Simulation summary

formula & symmetry & case & functional & remark & result \\
\hline
iridium monoboride (IrB) & No. 62 & (010)-oriented surface, 7.7 Å thick film & DFT (LDA) & - & D(E) averaged from about 0.4 eV below to about 0.4 eV above E$_F$ 0.306 states/eV per atom \\
SrTa$_2$V$_2$O$_{11}$ & No. 8 & Zr substitutional on vanadium (site 2 of 2), 1 of 4 replaced & BLYP & doubtful: it includes the strain energy of another functional's geometry & substitutional energy 0.43 eV \\
Al$_4$Hf$_2$NbC$_6$ & No. 166 & Hg substitutional on Al (4-fold site), 1 of 16 replaced & r2SCAN+SOC & - & D(E) averaged from about 0.4 eV below to about 0.4 eV above E$_F$ 0.197 states/eV per atom \\
ScCoAl$_5$ & No. 123 & neutral Al vacancy (12-fold site), 28-atom supercell, referenced to the pure elements & rMS-RPBEl & - & defect formation enthalpy ΔH$_f$ 1.89 eV \\
MoRh$_3$Al$_2$ & No. 123 & - & optPBE-vdW & - & theoretical E$_g$ 0.00 eV \\
MgYAlGe$_2$ & No. 156 & (11$\bar{2}$0)-oriented surface, 4.2 Å thick film & DFT-r2SCAN & - & IP 4.26 eV \\
ZrIrSn & P-62c & Pt substituting for Ir (10-fold site), 1 in 12 & PET-OMat-S (machine-learned potential) & - & substitutional energy -0.52 eV \\
Cs3CoH6 & Fm-3m & - & SevenNet-0+D3(BJ) (machine-learned potential) & - & single-crystal elastic constant C11 19.05 GPa; single-crystal elastic constant C12 11.43 GPa; single-crystal elastic constant C44 -23.78 GPa \\
Sc$_2$Rh$_4$ZnGa & No. 123 & - & DFT-PBEsol & - & D(E) averaged from about 0.4 eV below to about 0.4 eV above E$_F$ 0.341 states/eV per atom \\
KTlS & No. 11 & (100)-oriented surface, 22.2 Å thick film & DFT (LDA) & doubtful: it includes the strain energy of another functional's geometry & surface formation energy 0.25 J/m2 \\
PtS2O8 & C2/m & neutral Cu interstitial, 33-atom cell, from the pure elements & r2SCAN+rVV10 & - & defect formation enthalpy ΔH$_f$ -0.49 eV \\
Sc$_4$Ru$_2$ZnGa & No. 166 & (11$\bar{2}$0)-oriented surface, 11.4 Å thick film & DFT-PBEsol & - & surface formation energy 1.59 J/m2 \\
Y$_6$AlSb$_2$ & No. 189 & neutral Y vacancy (11-fold site), 27-atom supercell, referenced to the pure elements & DFT-HSE06 & doubtful: it includes the strain energy of another functional's geometry & defect formation enthalpy ΔH$_f$ 1.92 eV \\
Y$_3$ScO$_6$ & No. 148 & P substitutional on O (site 2 of 2), 1 of 24 replaced & DFT-r2SCAN & - & substitutional energy 6.98 eV \\
ζ-V$_4$C$_3$ & - & (11$\bar{2}$0)-oriented surface, 4.3 Å thick film & DFT-PBEsol & - & work function φ 4.02 eV \\
Ba$_2$ThCu$_2$Se$_5$ & No. 12 & neutral Cu vacancy, simulation box of 30 atoms & DFT-HSE06 & - & theoretical largest spacing between adjacent energy levels near the Fermi level 1.458 eV; theoretical energy gap between occupied and unoccupied states 0.000 eV \\